Calculated properties

| compound | system | functional | principal component of A(¹⁷O) with the smallest absolute value [MHz] | ¹⁷O HFC principal value A_ii (second largest in magnitude) [MHz] | ¹⁷O principal hyperfine coupling constant (largest in magnitude) [MHz] | core-polarisation term of the isotropic ¹⁷O HFCC [MHz] |
|---|---|---|---|---|---|---|
| monoclinic hafnium oxide | Pd substitutional on Hf, charge -1, spin 1/2, about C1 symmetry, nucleus: O with 1 Pd at 1.97 Å and 2 Hf at 2.02 to 2.11 Å, 1.97 Å from the atom with the most spin | HSE06 | -11.5 | -11.9 | -24.3 | 2.71 |